2H-tungsten(IV) selenide, under +1% of biaxial strain in the (0001) plane by PBE+D3(BJ) => a-axis length 3.310 Å, c-axis lattice parameter 12.75 Å; vs measured: unstrained WSe2 (P63/mmc): a = 3.28 Å
As3Ga4In2P3 (space group P3m1) by PBE => a-axis length 4.065 Å, c-axis lattice parameter 20.26 Å